DFT results

Calculations on Ba3 Mn1 N3 (P6_3/m) with HSE yield an average DOS within approximately ±0.4 eV of the Fermi level of 0.242 states/eV per atom, a spin polarisation near the Fermi level of 63.07 % and a maximum spin magnetic moment on a single atom of 1.470 μB.
Calculations on Al1 Co5 Mo1 Ta1 (Amm2) with HSE (remark: doubtful: the cells may be in different spin or electronic states, so their differences needn't come from the stated change) yield an average DOS within approximately ±0.4 eV of the Fermi level of 0.532 states/eV per atom.
With DFT-LDA, we obtain for a Pt dopant on an Ir site (PtIr) in Ir3 Mo1 (P6_3/mmc) (sublattice concentration 1/18) an average DOS within approximately ±0.4 eV of the Fermi level of 0.678 states/eV per atom.
Calculations on NiPtBi3 (P21/m) with r²SCAN yield an average DOS within approximately ±0.4 eV of the Fermi level of 0.502 states/eV per atom.
With r2SCAN+D3(BJ), we obtain for Zn substituting for Cu (site 2 of 4) in PtCu3 (R-3m) (16.7% Zn) an average DOS within approximately ±0.4 eV of the Fermi level of 0.333 states/eV per atom.
With rVV10, we obtain for a Se dopant on a S site (SeS) (site 6 of 8) in Hf2 S8 Ta1 Zr1 (Cm) (sublattice concentration 1/16) an average DOS within approximately ±0.4 eV of the Fermi level of 0.304 states/eV per atom.
Calculations on a F dopant on a S site (FS) in Nb1 S1 (P-3m1) (sublattice concentration 1/18) with HSE yield an average DOS within approximately ±0.4 eV of the Fermi level of 0.469 states/eV per atom.
Calculations on Ge substituting for Sn (site 1 of 3) in Sn3Si11C2 (P3m1) (1 in 9) with N12 yield an average DOS within approximately ±0.4 eV of the Fermi level of 0.097 states/eV per atom.
With HISS, we obtain for Cu2 Pd1 Ti2 Zn2 (R-3m) an average DOS within approximately ±0.4 eV of the Fermi level of 0.338 states/eV per atom, a spin polarisation near the Fermi level of -5.45 % and a maximum spin magnetic moment on a single atom of 0.571 μB.
Calculations on a neutral Si vacancy defect (VSi) in Cu1 Ni1 Si2 Y1 (I-4m2) (calculated in a cell of 25 atoms) with mBEEF yield an average DOS within approximately ±0.4 eV of the Fermi level of 0.453 states/eV per atom.
With r²SCAN, we obtain for Hf4Al2S (P-1) an average DOS within approximately ±0.4 eV of the Fermi level of 0.468 states/eV per atom.
With r²SCAN, we obtain for C15 TaV2 (Fd-3m) an average DOS within approximately ±0.4 eV of the Fermi level of 1.388 states/eV per atom.